Computed values

formula & symmetry & method & remark & Ba2TiSnO6–Sr2TiSnO6 mixing energy (P4/mmm endmembers as reference) [meV/atom] \\
\hline
BaSrTiSnO6 & Pmmm, #47 & DFT (PBEsol) & doubtful: the cell and its end members may not have kept one structure & 2.419 \\